{"formula": "Br₂CrFGa", "sg": "P4/mmm", "case": "FM", "xc": "HSE06", "largest atomic spin magnetic moment [Bohr magnetons]": 3.672}
{"formula": "C₁₄H₂₄CoN₂O₁₅As₄", "sg": "C2/c", "xc": "rVV10", "largest atomic spin magnetic moment [Bohr magnetons]": 2.544}